Pd9Si2 (Pnma, no. 62) / r²SCAN (remark: −1.03 eV on another face) / adsorption energy of H less that of O by r2SCAN: -0.70 eV
half-Heusler titanium cobalt antimonide, slab: large / r²SCAN (remark: +0.43 eV on another face) / adsorption energy of H less that of O by r2SCAN: 0.67 eV